Simulation summary

We ran AM05 on a (100) surface slab of Sr4Sb2N (about 10 Å thick (on the ordered crystal's own axes), with P for the outermost Sb) (remark: doubtful) and found that its work function is 2.2 eV.